Crystal & Symmetry & Case & Theory & Remark & Result \\
\hline
Cd₂SnSiAs₄ & I4̄, tetragonal & - & DFT (PBEsol) & - & bulk modulus 60 GPa \\
Ba₄SrAu₂S₄O₄ & Immm, orthorhombic & - & evGW@r2SCAN & - & calculated band gap 2.6 eV \\
InAl₃P₄ & Pmm2, orthorhombic & - & hybrid DFT (HSE06) & - & calculated smallest direct gap 2.194 eV \\
SrMgAuSi₂ & I4̄m2, tetragonal & - & DFT (PBEsol) & - & resistivity times mean free path, ρλ (in the basal plane) 19.31 10⁻¹⁶ Ω m²; resistivity times mean free path, ρλ (along c) 21.28 10⁻¹⁶ Ω m²; Poisson's ratio (Hill average) 0.223; longitudinal speed of sound in a polycrystal 4.873 km/s; transverse speed of sound in a polycrystal 2.910 km/s; elastic Debye temperature 353.5 K \\
CdGeO3 ilmenite & R-3 & - & hybrid DFT (HSE06) & - & calculated band gap 3.4 eV \\
Ba2CuNiO4 & C2/m & -1% biaxial strain in the (001) plane & SevenNet-l3i5+D3(BJ) (machine-learned potential) & - & lowest optical phonon at the zone centre (negative if imaginary) 63.86 cm⁻¹ \\
Rb2AsOF5 & I4mm & -1% biaxial strain in the (110) plane & SevenNet-l3i5 (machine-learned potential) & - & energy relative to the unstrained cell 0.279 meV/atom; mean in-plane stress, positive in tension -0.237 GPa \\
Hf₃Se₄Te₂ & C2/m, monoclinic & - & DFT (LDA) & doubtful: it includes the strain energy of another functional's geometry & formation energy -1.1 eV per atom \\
ZnCd₂STe₂ & I4̄m2, tetragonal & - & optB88-vdW & - & calculated smallest direct gap 0.454 eV \\
KRbCl₂F₂ & Cmcm, orthorhombic & - & HSE03 & doubtful & hole mass (harmonic mean over directions) 3.419 m_e \\
NaMgSb & P4/nmm, tetragonal & - & CAM-B3LYP & - & calculated band gap 4.1 eV \\
MoNi₃ & Pmmm, orthorhombic & - & DFT (LDA) & - & density of states within about 0.2 eV of the Fermi level 1.051 states/eV per atom; mean Fermi velocity 2.902 10⁵ m/s \\
HgIn₄P₄S & R3m, rhombohedral & - & SevenNet-0+D3(BJ) (machine-learned potential) & - & formation energy -0.2 eV per atom \\
SrGa₄O₇ & C2/c, monoclinic & +0.8% uniaxial strain parallel to [001] & r2SCAN+D4 & - & energy relative to the unstrained cell 0.407 meV/atom; uniaxial stress, positive in tension 1.166 GPa \\
LiIn3As2Te2 & P-4m2 & - & PET-OMat-S (machine-learned potential) & - & shear modulus (Hill average) 16.09 GPa; Young's modulus (Hill average) 41.47 GPa; elastic constant C11 64.25 GPa; elastic constant C12 13.34 GPa; elastic constant C13 23.86 GPa; elastic constant C33 44.99 GPa \\
Cd₂Zn₃Te₅ & R3m, rhombohedral & - & DFT (PBEsol) & - & elastic Debye temperature 191.5 K \\